Computed values

Calculations on tetragonal CuInSe₂(101)/tetragonal AgInS₂(101) with r²SCAN+rVV10 with HSE06 band edges (remark: not checked against measurements) yield a VBM of CuInSe₂ relative to AgInS₂ of 0.62 eV and a CBM of CuInSe₂ relative to AgInS₂ of -0.09 eV.

With r²SCAN with HSE06 band edges, we obtain for a crystalline TiYC₂ electrode on ZrO₂, with 4.5 O/nm² at the interface (remark: a learned potential made the glass; doubtful) a ΦBp of 4.247 eV.

Calculations on cubic CdS(110)/cubic CdSe(110) with r²SCAN+rVV10 with dielectric-dependent hybrid r²SCAN band edges yield a VBM of CdS relative to CdSe of -0.65 eV.

Calculations on Pnma GeS(100) on I-42d CdSnP2(110) with r²SCAN+rVV10 with HSE06 band edges yield a VBM of GeS relative to CdSnP₂ of 0.23 eV and a CBM of GeS relative to CdSnP₂ of 0.72 eV.

Calculations on an YPt₂ contact to AlGaN₂(10-10) with r²SCAN with HSE06 band edges (remark: this method failed its lab check) yield a ΦBn of 2.47 eV and a ΦBp of 1.71 eV.

With r²SCAN+rVV10, we obtain for a C15 NdPt₂(111)/orthorhombic MgSiN₂(010) stack (remark: this method failed a lab check: work of separation) a separation work of 2.06 J m⁻².

With dielectric-dependent PBE0, we obtain for the 4H-SiC–Hf₀.₈Mg₀.₂O₁.₈ interface (remark: a learned potential made the glass) a calculated band-gap energy of the gate insulator of 6.188 eV.

Calculations on the Ga(010)/anatase-structured TiO₂(101) interface with r²SCAN+rVV10 yield an equilibrium interfacial distance d0 of 1.96 Å.

With r²SCAN+rVV10, we obtain for Rh(111) on LiGaO2(010) (β-NaFeO2 structure) (remark: this method failed a lab check: a work of adhesion's change between two substrates) an ideal work of separation (W_sep) of 1.59 J m⁻², a min(W_sep, 2γ_metal) of 1.59 J m⁻² and an equilibrium contact angle of 114 deg.

Calculations on P42/mnm IrO2(100) on I4/mmm TiAl3(112) with r²SCAN+rVV10 yield a separation work of 4.74 J m⁻², a shortest interatomic distance across the interface of 1.76 Å and a ΔΦ (IrO₂ relative to TiAl₃) of 1.89 eV.

With r²SCAN+rVV10 with HSE06 band edges, we obtain for a monoclinic NbAs₂(001)/rhombohedral BaTiO₃(11-20) stack (remark: this method failed a lab check: a barrier's change between two metals on one substrate) a ΦBn of 0.21 eV and a ΦBp of 3.45 eV.

Calculations on a CoSi₂ contact to CdS(10-10) with r2SCAN yield an energy per unit interface area of 1.62 J m⁻².

With r²SCAN+rVV10, we obtain for R-3m MoB2(10-11) on P4/nmm ZrSiSe(001) a separation work of 1.71 J m⁻², a shortest interatomic distance across the interface of 2.09 Å and a ΔΦ (MoB₂ relative to ZrSiSe) of -0.49 eV.

With r²SCAN with HSE06 band edges, we obtain for a Lu₃Si₅ contact to InGaAs₂(001) (remark: this method failed a lab check: a barrier's change between two contacts on one III–V crystal; this method failed a lab check: a barrier's change between two nitrides or other such compounds on Si or Ge) a ΦBn of -0.17 eV and a ΦBp of 0.69 eV.

With r²SCAN with HSE06 band edges, we obtain for a crystalline TaW electrode on HfSiO₄ (remark: a learned potential made the glass; doubtful) a ΦBp of 4.201 eV.

With r²SCAN+rVV10, we obtain for a rhombohedral CaGa₂As₂(10-14)/monoclinic Y₂SiO₅(11-1) stack a separation work of 1.23 J m⁻², a shortest interatomic distance across the interface of 1.97 Å and an interface dipole of 1.61 eV.

Calculations on a PtIn₂ contact to SiGe(110) with r²SCAN with HSE06 band edges (remark: this method failed its lab check) yield a ΦBn of 0.78 eV and a ΦBp of 0.25 eV.

Calculations on P3221 SiO2(01-11) on Ia-3 Sc2O3(100) with r²SCAN+rVV10 with HSE06 band edges yield a VBM of SiO₂ relative to Sc₂O₃ of -1.77 eV and a CBM of SiO₂ relative to Sc₂O₃ of 0.41 eV.

Calculations on a monoclinic ZnSiO₃(100)/hexagonal GaN(10-10) stack with r²SCAN+rVV10 yield a separation work of 2.07 J m⁻², a shortest interatomic distance across the interface of 1.92 Å and an interface dipole of -0.01 eV.

With r²SCAN+rVV10, we obtain for Fm-3m Ag(111) on Fm-3m CaF2(111) (remark: this method failed a lab check: work of separation) a separation work of 0.41 J m⁻².

Calculations on a L21 Co₂FeAl(110)/rhombohedral Ba₃As₂O₈(01-12) stack with r²SCAN+rVV10 (remark: this method failed a lab check: work of separation) yield a separation work of 0.59 J m⁻².

With r²SCAN+rVV10 with HSE06 band edges, we obtain for the Os(0001)/LaInO₃(100) interface a ΦBn of 1.80 eV.

With r²SCAN+rVV10, we obtain for the CuPd(110)/Y₂Si₂O₇(110) interface an equilibrium interfacial distance d0 of 2.28 Å.

With r²SCAN+rVV10, we obtain for an orthorhombic GaO₂H(100)/monoclinic B₄C(010) stack a separation work of 3.28 J m⁻², a shortest interatomic distance across the interface of 1.10 Å and an interface dipole of -0.85 eV.